DFT results

Compound  System  Method  Remark  O 1s binding energy shift in the initial-state approximation, relative to the O mean in the pristine film [eV]  Initial-state O 1s core-level shift (CLS) from the same atom's binding energy in the pristine structure [eV]
amorphous phase of InGaZnO4 (270 K/ps quench)  O atom (bonded to 2 Ga and 1 Zn; 3.12 Å from the defect) at an O vacancy (charge 0; the missing O was bonded to 2 In, 1 Ga and 1 Zn; nearest metals Zn at 1.8 Å, In at 1.9 Å, In at 2.7 Å, Ga at 3.3 Å and Ga at 3.5 Å)  r2SCAN meta-GGA  not checked against measurements; a learned potential made the glass; includes a lasting rearrangement of the glass; with the core hole its sign may differ  -0.09  -0.35